Computed values

Ga2 S1 Se1 (P63mc), 2D form, thickness of 3 layers
functional: PBE+D3(BJ)
calculated band gap: 1.44 eV

C3 Ta2 Zr1 (P-3m1)
functional: DFT (PBE)
density of states within about 0.2 eV of the Fermi level: 0.287 states/eV per atom

rock-salt TiN (Fm-3m), (110) surface, 5.9 Å film
functional: DFT (PBEsol)
surface energy: 3.04 J/m2

C1 N4 Ti2 W3 (P3m1), W_Ti^× center (site 1 of 2), 40-site supercell, all Δμ = 0 relative to the elemental phases
functional: optB88-vdW
remark: doubtful: it includes the strain energy of another functional's geometry
formation energy: 1.93 eV

Mg1 Se3 Zn2 (P3m1)
functional: r2SCAN meta-GGA
lattice constant a: 4.066 Å
lattice constant c: 9.990 Å

Cd3MgZn2O6 (P31m), (10-10) surface, 15.2 Å film
functional: MACE-MPA-0 (machine-learned potential)
surface energy: 0.56 J/m2

CdHgSSe (R3m), (11-20) surface, 6.4 Å film
functional: HSE03
calculated smallest direct gap: 1.813 eV

Cr1 Cu1 Se2 (R3m), (11-20)-oriented surface, 7.4 Å thick layer
functional: DFT (PBEsol)
work function: 4.79 eV